Task: estimate the r²SCAN molecular dynamics result for one impact of a neutral 25 eV H atom on amorphous SiO₂ with 4.1 Si-CH₃ per nm² (incident along the normal, on a line that passes 0.98 Å from H 1.2 Å above the top and 1.54 Å from H 1.4 Å above the top, slab at 0 K, depths below the host's highest atom, negative above it) (remark: one trajectory, not a mean; a learned potential made the glass).
Answer: kinetic energy of the target slab 24.1 fs into the simulation 0.46 eV and kinetic energy of the target slab 64.6 fs into the simulation 0.25 eV

Task: estimate the r²SCAN molecular dynamics result for one impact of a neutral 25 eV Ne atom on F- and NH-containing amorphous Si₃N₄ after atomic rearrangement (incident along the normal, on a line that passes 1.77 Å from H 0.7 Å above the top and 1.30 Å from N at the top, slab at 0 K, depths below the host's highest atom, negative above it) (remark: one trajectory, not a mean; a learned potential made the glass).
Answer: kinetic energy of the target slab 0.8 fs into the simulation 0.00 eV, kinetic energy of the target slab 5 fs into the simulation 0.00 eV, kinetic energy of the target slab 9.3 fs into the simulation 0.02 eV, kinetic energy of the target slab 13.7 fs into the simulation 0.43 eV, kinetic energy of the target slab 18.6 fs into the simulation 2.43 eV and kinetic energy of the target slab 23.5 fs into the simulation 5.58 eV